Fe$_{3}$PdPtNi$_{7}$ in Pmmm; GGA-PBEsol (remark: without LO-TO splitting); highest phonon wavenumber at q = 0 (without LO–TO splitting) 275 1/cm
CdZr$_{3}$O in Cmcm; PET-MAD-S 1.6 (machine-learned potential) (remark: without LO-TO splitting); highest phonon wavenumber at q = 0 (without LO–TO splitting) 424 1/cm
C$_{10}$H$_{6}$O$_{6}$ in C2/c; PET-OMAD-S+D3(BJ) (machine-learned potential) (remark: without LO-TO splitting); highest phonon wavenumber at q = 0 (without LO–TO splitting) 3198 1/cm
Mg5BeSSe5 in R3; HSE (remark: without LO-TO splitting); highest phonon wavenumber at q = 0 (without LO–TO splitting) 447 1/cm